At the r2SCAN level, a neutral Nb vacancy in fergusonite YNbO4 (C2/c) (Nb-rich) (remark: ends as O on Nb's site beside a vacancy of O) shows a unrelaxed formation energy of 18.55 eV and a change of net moment of 1 μB.
According to r²SCAN+rVV10 with HSE06 band edges, antisite sulfur on the bismuth sublattice in orthorhombic BiInS3 (Pnma, orthorhombic) (remark: further charges may be stable) has a transition level above valence band (+1/-1) of 1.14 eV and a transition level below conduction band (+1/-1) of 1.04 eV.
According to HSE06, a (1-10) slab of triclinic C7H12Li2O11S (P-1, triclinic) (terminated by O over H, from the bulk band edges) has an ionization energy of 6.46 eV.
According to r2SCAN, Al on Ti's site next to Y on Ti's site in anatase TiO2 (I41/amd) has a metastable transition level above valence band (0/-1) of 0.51 eV and a metastable transition level above valence band (-1/-2) of 0.43 eV.
At the r2SCAN level, a (100) slab of tetragonal YSc4Zn5 (P4/mmm, tetragonal) (terminated by YSc4 over 5 Zn and, on the other side, terminated by 5 Zn over YSc4) shows a mean surface energy of 1.57 J/m² and a mean tensile surface stress averaged over directions of 1.2 N/m.
According to r2SCAN, a (001) slab of triclinic Ag6BiF12 (P-1, triclinic) (terminated by Ag over F and AgF) has a tensile surface stress averaged over directions of -0.3 N/m.
According to r2SCAN, the (210) surface of Ca3ZnO4 (P4/mmm) (ending in CaZnO2 over Ca2O2, from the bulk band edges) has an ionization energy of 4.23 eV.
According to r2SCAN, a (110) slab of tetragonal CaNi4Sn2 (I4/mcm, tetragonal) (terminated by a half layer of Ca over Sn) has a surface energy of 1.34 J/m².
At the r²SCAN with HSE06 band edges level, an interstitial hydrogen atom in orthorhombic PtSiSb (Pbca, orthorhombic) shows a transition level above valence band (+1/0) of 0.38 eV and a transition level below conduction band (+1/0) of 0.01 eV.
According to r²SCAN with HSE06 band edges, nitrogen incorporated on the oxygen sublattice in double perovskite Ba2ScTaO6 has a unpaired electrons (charge +1) of 2, a unpaired electrons (charge 0) of 1 and a unpaired electrons (charge -1) of 0.00.
At the r2SCAN level, the (111) surface of B20 PtAl (P213) (ending in Pt over Al) shows a work function of 4.55 eV.
According to HSE06, chlorine incorporated on the oxygen sublattice in monoclinic SnTaO3 (C2, monoclinic) (multiplicity 4, Wyckoff letter c, fractional position 0.15, 0.63, 0.34) has a transition level above valence band (+1/0) of 0.06 eV and a transition level below conduction band (+1/0) of 0.00 eV.